First-principles data

Q: What does HSE06+D3(BJ) give for a bismuth atom occupying a selenium lattice site (site 2 of 5) in ordered HfS0.75Se1.25 [Pm] (substitution level 1/10) (remark: doubtful)?
A: The M_tot per cell is 0.500 μ_B and the largest on-site spin moment is 0.155 μ_B.